DFT results

| compound | case | functional | remark | result |
|---|---|---|---|---|
| S on the Ti site at the (101) twin boundary in C54 TiSi2 | one solute atom per 0.80 nm², Miller indices for the setting with short a, intermediate b and long c | r²SCAN | not checked against measurements | segregation energy at the most stable site, relative to a substitutional site in bulk TiSi2 (negative = favorable segregation) -0.40 eV |
| Cl substituting for Ti at the coincidence interface of C54 TiSi2(001) with Si-terminated 3C-SiC(111) | substituting on the most compressed Ti site, one solute atom per 0.59 nm², matched at 3:7 surface cells, rotated by 10.7°, SiC strained by 1.6% and 1%, with a the shortest axis and c the longest | r²SCAN | not checked against measurements; an idealized interface, with no sites tried inside the SiC; the two sides sheared, so it depends on the coverage; the solute relaxes over 1 Å off that site | segregation energy E_seg (zero: solute substituting in bulk TiSi2, negative: bound) -0.91 eV |
| Cl substituting for Si at the coherent interface of C54 TiSi2(001) with O-terminated α-quartz SiO2(0001) | one solute atom per 0.59 nm², matched at 1:1 surface cells, rotated by 0.1°, SiO2 strained by -2.9% and -3.4%, with a the shortest axis and c the longest | RPBE | not checked against measurements; an idealized interface, with no sites tried inside the SiO2 | segregation energy at the most stable site, relative to a substitutional site in bulk TiSi2 (negative = favorable segregation) -2.08 eV |
| S substituting for Si at the metastable form of the coincidence interface of C54 TiSi2(001) with N-terminated TiN(111) | 1.38 nm² per solute atom, 7:19 coincidence of surface unit cells, 4.2° in-plane rotation, strain in TiN of -3.1% and -3.6%, a-axis shortest and c-axis longest | RPBE | not checked against measurements; an idealized interface, with no sites tried inside the TiN; the clean interface may be only metastable | segregation energy at the most stable site, relative to a substitutional site in bulk TiSi2 (negative = favorable segregation) -0.87 eV |
| Cl substituting for Ti at the coincidence interface of C54 TiSi2(001) with Ru(0001) | one impurity atom per 0.79 nm², supercell of 1:3 surface unit cells, 29.9° in-plane rotation, 2% and 1.4% strain applied to ruthenium, indexed with a < b < c | RPBE | not checked against measurements; an idealized interface, with no sites tried inside the Ru | segregation energy at the most stable site, relative to a substitutional site in bulk TiSi2 (negative = favorable segregation) -1.05 eV |
| Al substituting for Ti at the coincidence interface of C54 TiSi2(001) with Ta-terminated WC-type TaN(0001) | substituting on the most compressed Ti site, one solute atom per 1.38 nm², matched at 7:19 surface cells, rotated by 4.2°, TaN strained by -1.2% and -1.8%, with a the shortest axis and c the longest | r²SCAN | not checked against measurements; an idealized interface, with no sites tried inside the TaN; the host has moments that may be an artifact | segregation energy E_seg (zero: solute substituting in bulk TiSi2, negative: bound) -0.31 eV |
| S substituting for Si at the coincidence interface of C54 TiSi2(001) with bcc Ta(110) | substituting on the most open Si site, one solute atom per 1.18 nm², matched at 6:15 surface cells, rotated by 10.7°, Ta strained by 1.6% and 0.2%, with a the shortest axis and c the longest | r²SCAN | not checked against measurements; an idealized interface, with no sites tried inside the Ta | segregation energy E_seg (zero: solute substituting in bulk TiSi2, negative: bound) -0.85 eV |